DFT results

According to GAM, HgBe7S5Se3 [P3m1] has an average electron effective mass of 0.90 m_0. At the GGA-PBEsol level, Mg3Te2Cl2 [I213] shows an average electron effective mass of 0.70 m_0. At the LDA level, Ga2CdO4 [P-42m, No. 111] shows an average electron effective mass of 0.23 m_0. According to LDA, Al4CdAs4S [R3m, No. 160] has an average electron effective mass of 0.12 m_0. According to r2SCAN+D3(BJ), ordered Rb0.5K0.5PF4 [C2, No. 5] has an average electron effective mass of 1.61 m_0. According to WC, Ba2AuP [Fm-3m] has an average electron effective mass of 0.14 m_0. At the r²SCAN level, Bi2BaS2O4 [C2, No. 5] shows an average electron effective mass of 0.35 m_0. At the r²SCAN level, LuLa3S6 [P3m1, No. 156] shows an average electron effective mass of 0.81 m_0. According to r²SCAN, Zn3CdMg2S6 [P3m1, No. 156] has an average electron effective mass of 0.22 m_0. At the SCAN+rVV10 level, CdCaO2 [Pnma, No. 62] shows an average electron effective mass of 0.29 m_0. According to GGA-PBEsol, HgAg2SiS4 [Pmn21, No. 31] has an average electron effective mass of 0.15 m_0. At the optB88-vdW level, Ag2SrS2 [P-3m1, No. 164] shows an average electron effective mass of 0.15 m_0.